Calculations on Hf4CN2 [I4/mmm] with PET-OMat-S (machine-learned potential) yield an elastic tensor component C44 of 115.0 GPa, a polycrystalline Poisson's ratio ν (Hill average) of 0.256, a vL (polycrystal) of 5.314 km s⁻¹, a polycrystalline shear wave velocity of 3.042 km s⁻¹ and a Debye temperature from elastic constants of 421.4 K. With optPBE-vdW, we obtain for In3Ga2As4Sb [R3m] an elastic tensor component C44 of 22.08 GPa, a polycrystalline Poisson's ratio ν (Hill average) of 0.268, a theoretical Vickers hardness (Hv, empirical model) of 3.829 GPa, a vL (polycrystal) of 3.927 km s⁻¹, a polycrystalline shear wave velocity of 2.211 km s⁻¹ and a Debye temperature from elastic constants of 238.4 K. Calculations on BaMgAg [P-6m2] with PET-OMAD-S (machine-learned potential) yield an elastic tensor component C44 of 11.70 GPa, a polycrystalline Poisson's ratio ν (Hill average) of 0.335, a vL (polycrystal) of 2.864 km s⁻¹, a polycrystalline shear wave velocity of 1.427 km s⁻¹ and a Debye temperature from elastic constants of 150.8 K. With PET-OMAD-S (machine-learned potential), we obtain for Ti2Mo3WC3 [P3m1] an elastic tensor component C44 of 44.35 GPa, a polycrystalline Poisson's ratio ν (Hill average) of 0.343, a vL (polycrystal) of 6.119 km s⁻¹, a polycrystalline shear wave velocity of 2.993 km s⁻¹ and a Debye temperature from elastic constants of 434.0 K. With PBEsol, we obtain for BaSc2ZnSe5 [I4/mcm] an elastic tensor component C44 of 26.21 GPa, a polycrystalline Poisson's ratio ν (Hill average) of 0.314, a vL (polycrystal) of 4.212 km s⁻¹, a polycrystalline shear wave velocity of 2.193 km s⁻¹ and a Debye temperature from elastic constants of 258.9 K. Calculations on Pd5AuCu2 [I4/mmm] with EAM (force field) yield an elastic tensor component C44 of 70.06 GPa, a polycrystalline Poisson's ratio ν (Hill average) of 0.374, a vL (polycrystal) of 4.342 km s⁻¹, a polycrystalline shear wave velocity of 1.950 km s⁻¹ and a Debye temperature from elastic constants of 269.4 K. With PBEsol, we obtain for IrRhCuSi [F-43m] an elastic tensor component C44 of 102.4 GPa, an orientationally averaged unscreened plasma frequency of 5.720 eV, a bulk resistivity × MFP, directional mean of 11.14 10⁻¹⁶ Ω m², a polycrystalline Poisson's ratio ν (Hill average) of 0.347, a vL (polycrystal) of 5.530 km s⁻¹ and a polycrystalline shear wave velocity of 2.675 km s⁻¹. With SevenNet-l3i5 (machine-learned potential), we obtain for Hf3Ge3N8 [R-3m] an elastic tensor component C44 of 91.40 GPa, a highest phonon frequency at q = 0 for the cell used in the calculation of 714.0 cm^-1, a polycrystalline Poisson's ratio ν (Hill average) of 0.264, a vL (polycrystal) of 6.106 km s⁻¹, a polycrystalline shear wave velocity of 3.458 km s⁻¹ and a Debye temperature from elastic constants of 501.2 K. With PBEsol, we obtain for In5PBi2Sb2 [R3m] an elastic tensor component C44 of 15.88 GPa, a polycrystalline Poisson's ratio ν (Hill average) of 0.319, a vL (polycrystal) of 3.240 km s⁻¹, a polycrystalline shear wave velocity of 1.672 km s⁻¹ and a Debye temperature from elastic constants of 172.2 K. Calculations on BaCu2 [P6/mmm] with PET-OMat-S (machine-learned potential) yield an elastic tensor component C44 of 21.29 GPa, a polycrystalline Poisson's ratio ν (Hill average) of 0.314, a vL (polycrystal) of 3.319 km s⁻¹, a polycrystalline shear wave velocity of 1.727 km s⁻¹ and a Debye temperature from elastic constants of 197.4 K. With PET-OMAD-S (machine-learned potential), we obtain for TaNiSi4 [R-3m] an elastic tensor component C44 of 91.02 GPa, a polycrystalline Poisson's ratio ν (Hill average) of 0.322, a vL (polycrystal) of 5.968 km s⁻¹, a polycrystalline shear wave velocity of 3.059 km s⁻¹ and a Debye temperature from elastic constants of 417.0 K. Calculations on CaIr2SiGe [I4mm] with PET-OMat-S (machine-learned potential) yield an elastic tensor component C44 of 64.98 GPa, a polycrystalline Poisson's ratio ν (Hill average) of 0.252, a vL (polycrystal) of 4.781 km s⁻¹, a polycrystalline shear wave velocity of 2.752 km s⁻¹ and a Debye temperature from elastic constants of 349.6 K. With PBEsol, we obtain for CsCa4As3 [P4/mmm] an elastic tensor component C44 of -0.58 GPa. Calculations on CdZn5S4Te2 [P3m1] with Stillinger-Weber (force field) yield an elastic tensor component C44 of 28.04 GPa, a polycrystalline Poisson's ratio ν (Hill average) of 0.332, a vL (polycrystal) of 5.463 km s⁻¹, a polycrystalline shear wave velocity of 2.742 km s⁻¹ and a Debye temperature from elastic constants of 319.4 K. With GFN1-xTB (tight binding), we obtain for In2Al3P5 [I-4m2] an elastic tensor component C44 of 36.22 GPa, a polycrystalline Poisson's ratio ν (Hill average) of 0.315, a theoretical Vickers hardness (Hv, empirical model) of 4.401 GPa, a vL (polycrystal) of 5.713 km s⁻¹, a polycrystalline shear wave velocity of 2.967 km s⁻¹ and a Debye temperature from elastic constants of 345.9 K. Calculations on Na2AgAsSe4 [I-4] with PBEsol yield an elastic tensor component C44 of 7.91 GPa. With PET-OMAD-S (machine-learned potential), we obtain for MgBeSn2As4 [I-4] an elastic tensor component C44 of 34.14 GPa, a polycrystalline Poisson's ratio ν (Hill average) of 0.296, a vL (polycrystal) of 4.326 km s⁻¹, a polycrystalline shear wave velocity of 2.328 km s⁻¹ and a Debye temperature from elastic constants of 266.2 K. Calculations on In2Ga3P2Sb3 [R3m] with PET-OMAD-S (machine-learned potential) yield an elastic tensor component C44 of 22.30 GPa, a polycrystalline Poisson's ratio ν (Hill average) of 0.294, a theoretical Vickers hardness (Hv, empirical model) of 3.779 GPa, a vL (polycrystal) of 4.027 km s⁻¹, a polycrystalline shear wave velocity of 2.176 km s⁻¹ and a Debye temperature from elastic constants of 240.4 K. Calculations on LiAgGa2S4 [I-42m] with vdW-DF2 yield an elastic tensor component C44 of 23.33 GPa, a highest phonon frequency at q = 0 for the cell used in the calculation of 361.7 cm^-1, a polycrystalline Poisson's ratio ν (Hill average) of 0.307, a vL (polycrystal) of 4.598 km s⁻¹, a polycrystalline shear wave velocity of 2.428 km s⁻¹ and a Debye temperature from elastic constants of 286.1 K. Calculations on Eu4SeTe3 [R-3m] with SevenNet-0 (machine-learned potential) yield an elastic tensor component C44 of 25.43 GPa, a polycrystalline Poisson's ratio ν (Hill average) of 0.258, a vL (polycrystal) of 3.015 km s⁻¹, a polycrystalline shear wave velocity of 1.722 km s⁻¹ and a Debye temperature from elastic constants of 175.6 K. Calculations on AlPS4 [I-4] with PET-OMAD-S (machine-learned potential) yield an elastic tensor component C44 of 26.11 GPa, a polycrystalline Poisson's ratio ν (Hill average) of 0.234, a vL (polycrystal) of 4.389 km s⁻¹, a polycrystalline shear wave velocity of 2.588 km s⁻¹ and a Debye temperature from elastic constants of 304.6 K. Calculations on TiMoCAs [P63mc] with PET-MAD-S 1.6 (machine-learned potential) yield an elastic tensor component C44 of 132.6 GPa, a polycrystalline Poisson's ratio ν (Hill average) of 0.288, a vL (polycrystal) of 6.430 km s⁻¹, a polycrystalline shear wave velocity of 3.509 km s⁻¹ and a Debye temperature from elastic constants of 493.3 K. With PBEsol, we obtain for MgYPdCu [F-43m] an elastic tensor component C44 of 22.06 GPa, a polycrystalline Poisson's ratio ν (Hill average) of 0.379, a vL (polycrystal) of 4.263 km s⁻¹, a polycrystalline shear wave velocity of 1.883 km s⁻¹ and a Debye temperature from elastic constants of 240.7 K. Calculations on Sr2AuO4 [I4/mmm] with MACE-MPA-0 (machine-learned potential) yield an elastic tensor component C44 of 41.07 GPa, a polycrystalline Poisson's ratio ν (Hill average) of 0.296, a vL (polycrystal) of 4.716 km s⁻¹, a polycrystalline shear wave velocity of 2.537 km s⁻¹ and a Debye temperature from elastic constants of 339.6 K.